formula; space group; case; method; ionization energy [eV]
trigonal Al1 As1 In2 P2(112̄0); #156; 4.2-Å-thick slab; GGA-PBE; 5.52